{"formula": "a Si dangling bond (backed by three C) near the interface of SiO2 on the polar faces of 4H-SiC (model 3)", "case": "0.6 Å into the 4H-SiC from interface 1, the Si face, (0001), of 4H-SiC against SiO2, total charge 0, reaction: Si• + HCl → Si-Cl + H", "xc": "DFT (r2SCAN)", "remark": "one path at one site in one model; not checked against measurements", "reaction energy from separated reactants to separated products [eV]": 0.05}
{"formula": "a Ge dangling bond (backed by two Si and one Ge) near the interface of SiO2 on relaxed Si0.5Ge0.5(001)", "case": "0.5 Å into the Si0.5Ge0.5 from interface 2, total charge 0, reaction: Ge• + H2 → Ge-H + H", "xc": "DFT (r2SCAN)", "remark": "one path at one site in one model; the same calculation in HSE06 missed its lab check", "reaction energy from separated reactants to separated products [eV]": 1.48}
{"formula": "SiO2/Si0.75Ge0.25(110) strained to Si", "case": "Si dangling bond (backed by three Si, a centre of the Pb family) near the interface, 0.9 Å into the Si0.75Ge0.25 from interface 1, total charge 0, reaction: Si• + HF → Si-F + H", "xc": "HISS", "remark": "one path at one site in one model; not checked against measurements", "reaction energy from separated reactants to separated products [eV]": 0.23}
{"formula": "a C dangling bond (backed by three Si) near the interface of Al2O3 on 4H-SiC(0001)", "case": "1.0 Å into the 4H-SiC from interface 2, the C face, (000-1), of 4H-SiC against Al2O3, total charge 0, reaction: C• + H2 → C-H + H", "xc": "DFT (r2SCAN)", "remark": "one path at one site in one model; an end point may not be fully relaxed; the same calculation in HSE06 missed its lab check", "reaction energy from separated reactants to separated products [eV]": 0.51}
{"formula": "Ga dangling bond (back-bonds to two As and one O) near Al2O3 on In0.5Ga0.5As(001) with a cation-terminated surface", "case": "0.5 Å into the In0.5Ga0.5As from interface 1, the upper cation-terminated (001) face of In0.5Ga0.5As against Al2O3, total charge 0, reaction: Ga• + HF → Ga-F + H", "xc": "DFT (r2SCAN)", "remark": "one path at one site in one model; an end point may not be fully relaxed; not checked against measurements", "reaction energy from separated reactants to separated products [eV]": 0.59}
{"formula": "a Ga dangling bond (backed by two Sb and one O) near the interface of Al2O3 on Ga-terminated GaSb(001)", "case": "0.2 Å into the GaSb from interface 1, the upper cation-terminated (001) face of GaSb against Al2O3, total charge 0, reaction: Ga• + H2 → Ga-H + H", "xc": "hybrid DFT (HSE06)", "remark": "one path at one site in one model; not checked against measurements", "reaction energy from separated reactants to separated products [eV]": 1.63}
{"formula": "Si₂Ge≡Ge• centre near the SiO2/relaxed Si0.25Ge0.75(001) interface", "case": "0.9 Å into the Si0.25Ge0.75 from interface 1, total charge 0, reaction: Ge• + HCl → Ge-Cl + H", "xc": "r2SCAN+rVV10", "remark": "one path at one site in one model; not checked against measurements", "reaction energy from separated reactants to separated products [eV]": 0.80}
{"formula": "a Ge dangling bond (backed by three Ge) near the interface of HfO2 on Ge(001)", "case": "0.7 Å into the Ge from interface 2, the lower (001) face of Ge against HfO2, total charge 0, reaction: Ge• + HF → Ge-F + H", "xc": "RPBE", "remark": "one path at one site in one model; not checked against measurements", "reaction energy from separated reactants to separated products [eV]": 1.38}
{"formula": "Si DB with Si_2O backbonding near the interface of HfO2/SiO2/Si(001)", "case": "0.5 Å into the Si from interface 4, the lower (001) face of Si against SiO2, total charge 0, reaction: Si-H + HF → Si-F + H2", "xc": "hybrid DFT (HSE06)", "remark": "one path at one site in one model; not checked against measurements", "reaction energy from separated reactants to separated products [eV]": -1.17}
{"formula": "a Ga dangling bond (backed by three N) near the interface of HfO2 on GaN(0001)", "case": "0.7 Å into the GaN from interface 1, the Ga face, (0001), of GaN against HfO2, total charge 0, reaction: Ga• + HF → Ga-F + H", "xc": "LC-ωPBE", "remark": "one path at one site in one model; not checked against measurements", "reaction energy from separated reactants to separated products [eV]": -0.08}
{"formula": "near-interface Ga dangling bond backed by three N, SiO2 on the polar faces of GaN", "case": "0.7 Å into the GaN from interface 1, the Ga face, (0001), of GaN against SiO2, total charge 0, reaction: Ga-H + HF → Ga-F + H2", "xc": "hybrid DFT (HSE06)", "remark": "one path at one site in one model; an end point may not be fully relaxed; not checked against measurements", "reaction energy from separated reactants to separated products [eV]": -0.58}
{"formula": "Si dangling bond back-bonded to three Si atoms near the Si2N2O/Si(001) interface", "case": "1.0 Å into the Si from interface 2, total charge 0, reaction: Si• + H2 → Si-H + H", "xc": "DFT (r2SCAN)", "remark": "one path at one site in one model; an end point may not be fully relaxed; the same calculation in HSE06 missed its lab check", "reaction energy from separated reactants to separated products [eV]": 1.36}